Calculations on CaMnFeC2 (space group I-4m2) with r2SCAN yield a ⟨V_Bader⟩(Ca) of 13.0 Å3, a ⟨V_Bader⟩(Mn) of 9.4 Å3, a ⟨V_Bader⟩(Fe) of 10.1 Å3 and a ⟨V_Bader⟩(C) of 13.8 Å3.
With r2SCAN, we obtain for Ca2MgZn16 (space group R3m) a ⟨V_Bader⟩(Ca) of 14.0 Å3, a ⟨V_Bader⟩(Mg) of 6.3 Å3 and a ⟨V_Bader⟩(Zn) of 17.0 Å3.
With r2SCAN, we obtain for CuAuO2 (space group R-3m) a ⟨V_Bader⟩(Cu) of 7.8 Å3, a ⟨V_Bader⟩(Au) of 18.2 Å3 and a ⟨V_Bader⟩(O) of 10.4 Å3.
Calculations on D019 MgCd3 (space group P63/mmc) with r2SCAN yield a ⟨V_Bader⟩(Mg) of 7.2 Å3 and a ⟨V_Bader⟩(Cd) of 25.6 Å3.
Calculations on MoAlP (space group I4mm) with r2SCAN yield a ⟨V_Bader⟩(Mo) of 18.0 Å3, a ⟨V_Bader⟩(Al) of 6.6 Å3 and a ⟨V_Bader⟩(P) of 17.0 Å3.
Calculations on Ra2SrS3 (space group P-3m1) with r²SCAN+rVV10 yield a ⟨V_Bader⟩(Ra) of 31.6 Å3, a ⟨V_Bader⟩(Sr) of 20.0 Å3 and a ⟨V_Bader⟩(S) of 37.7 Å3.
With r2SCAN, we obtain for Heusler Fe2CrGa (space group Fm-3m) a ⟨V_Bader⟩(Fe) of 12.2 Å3, a ⟨V_Bader⟩(Cr) of 11.1 Å3 and a ⟨V_Bader⟩(Ga) of 13.2 Å3.
Calculations on C14H14B2CuN2O8S4 (space group P-1) with r²SCAN+rVV10 yield a ⟨V_Bader⟩(N) of 13.0 Å3, a ⟨V_Bader⟩(H) of 4.2 Å3, a ⟨V_Bader⟩(Cu) of 11.8 Å3, a ⟨V_Bader⟩(B) of 2.0 Å3, a ⟨V_Bader⟩(C) of 9.6 Å3 and a ⟨V_Bader⟩(O) of 18.1 Å3.
With r2SCAN, we obtain for Mn23B6 (space group Fm-3m) a ⟨V_Bader⟩(Mn) of 11.6 Å3 and a ⟨V_Bader⟩(B) of 10.0 Å3.
Calculations on Ba6CuIn2N (space group C2/m) with r2SCAN yield a ⟨V_Bader⟩(Ba) of 33.6 Å3, a ⟨V_Bader⟩(Cu) of 33.4 Å3, a ⟨V_Bader⟩(In) of 68.2 Å3 and a ⟨V_Bader⟩(N) of 19.5 Å3.
Calculations on W2Be17 (space group R-3m) with r2SCAN yield a ⟨V_Bader⟩(W) of 21.8 Å3 and a ⟨V_Bader⟩(Be) of 3.4 Å3.
With r2SCAN, we obtain for BaNb2O3(AsO4)2 (space group R-3m) a ⟨V_Bader⟩(Ba) of 24.8 Å3, a ⟨V_Bader⟩(Nb) of 8.9 Å3, a ⟨V_Bader⟩(As) of 7.9 Å3 and a ⟨V_Bader⟩(O) of 16.5 Å3.